Computed values

oxygen vacancy (V_O) close to the interface between amorphous SiO₂ and amorphous InGaZnO₄, 5.9 Å into the amorphous SiO2 from interface 2, total charge 0, reaction: Si-Si + H2O → Si-OH + H-Si
functional: RPBE
remark: one path at one site in one model; not checked against measurements
barrier for the forward reaction: 2.00 eV
reverse barrier: 1.46 eV
reaction energy: 0.54 eV

2×1-reconstructed Si(100) with both atoms of each dimer terminated by one H apiece, dimethylbis(methylcyclopentadienyl)hafnium adsorbed, 1.18 nm² cell
functional: r2SCAN+rVV10
remark: crowded by its periodic images
μ_cell(after adsorption) − μ_cell(before adsorption), positive for the positive end outward: 0.29 e Å
zero-point energy correction to the adsorption energy: 0.00 eV
entropy change upon adsorption within the harmonic approximation, T = 250 °C, p = 1 bar: -184 J/(mol K)

HexSH adsorbed on W(110), with half a layer of O in threefold hollows (2×1), coverage 0.88 per nm², intact
functional: rev-vdW-DF2
remark: not checked against measurements; at best metastable, as a reacted form is lower in r2SCAN+rVV10
adsorbate binding energy E_b (more negative = stronger binding): -1.42 eV

amorphous indium gallium zinc oxide with an atomic ratio of In:Ga:Zn = 2:3:1, Ga atom (neighbours O at 1.80, 1.83 and 1.86 Å; H at 1.65 Å; nearest metal Ga at 2.89 Å; 1.61 Å from the defect) at an O vacancy holding one H (charge -1; as H on metal; the missing O was bonded to 1 In and 2 Ga; nearest metals Ga at 1.6 Å, Ga at 2.2 Å, In at 2.5 Å, Ga at 2.7 Å and Ga at 3.5 Å)
functional: r2SCAN ΔSCF
remark: not checked against measurements; a learned potential made the glass; it may ionize in a larger cell; metals trap two of the electrons, and in HSE06 such forms are almost never as stable as charge +1; without the cell's charged background, about 0.2 eV higher per unit of positive charge
Ga 2p core-level binding energy shift relative to the Ga average in the defect-free film: -0.04 eV

the gas-phase dissociation Fe(CO)4(PH3) → Fe(CO)4 + PH3
functional: B2GP-PLYP-D3(BJ)//ωB97X-D3(BJ)
remark: not checked against measurements; the double hybrid and the other functionals disagree; a ground state's spin is unsure; spin-contaminated
0 K bond dissociation energy: 3.22 eV

α-cristobalite SiO₂(101) slab with single (Q3) silanols at a coverage of 4.9 nm⁻², C atom (in C6H17HfN2O; bonded to 3 H and C; one of 2 alike) of the adsorbed product of the step O-Hf(NEtMe)3* + H2O → O-Hf(NEtMe)2(OH)* + HNEtMe (earlier: Hf(NEtMe)4 binds at O-H and loses NEtMe as HNEtMe), coverage 0.61 per nm²
functional: r2SCAN ΔSCF on r2SCAN+rVV10 geometries
remark: not checked against measurements; the product may have lower forms
shift in C 1s binding energy from that of C bonded to 3 H and another C in tetrakis(ethylmethylamino)hafnium vapour: -0.42 eV
initial-state part of the C 1s shift (relative to C bonded to 3 H and C in gaseous Hf(NEtMe)4): 0.18 eV
final-state (screening) part of the C 1s shift (relative to C bonded to 3 H and C in gaseous Hf(NEtMe)4): -0.60 eV

amorphous In-Ga-Zn oxide (In:Ga:Zn = 1:1:2), O atom (bonded to 2 In and 2 Zn; 3.36 Å from the defect) at an O vacancy holding one H (charge -1; as H on metal; the missing O was bonded to 1 Ga and 2 Zn; nearest metals Ga at 1.8 Å, Zn at 2.0 Å, Zn at 2.6 Å, Zn at 3.2 Å and Zn at 3.7 Å)
functional: HSE06 on r2SCAN geometries
remark: such values missed their lab check; a learned potential made the glass; it may ionize in a larger cell; metals trap two of the electrons, and in HSE06 such forms are almost never as stable as charge +1; includes a lasting rearrangement of the glass
¹⁷O quadrupolar coupling constant C_Q: 2.47 MHz

the gas-phase dissociative electron attachment e⁻ + Al(OiPr) → Al⁻ + OiPr
functional: PBE0-D3(BJ)//ωB97X-D3(BJ)
remark: not checked against measurements
0 K thermochemical limit for the reaction: 4.37 eV